Crystal  System  Theory  Remark  Segregation energy from its most stable site in bulk Ru (negative if bound) [eV]
H diffusion along the coincidence interface of Ru(0001) with Ta-terminated WC-type TaN(0001)  near-coincidence 16:13 cell, rotated through 13.9°, TaN layer under 2.2% and 2.2% in-plane strain  r²SCAN  this method missed its lab check; an idealized interface  -0.56